First-principles data

PET-OMat-S (machine-learned potential) gives RuRhNiCo in Cmm2, No. 35 an E_f of 0.29 eV atom⁻¹.

rMS-RPBEl gives Au3Ge in Pm-3m an E_f of 0.07 eV atom⁻¹.

r2SCAN+SOC gives Mg₄La₄Zn₃CdIn₄ in P4̄3m, No. 215 an E_f of -0.39 eV atom⁻¹.

PET-MAD-S 1.6 (machine-learned potential) gives W₅Mo in P4/mmm, No. 123 an E_f of 0.00 eV atom⁻¹.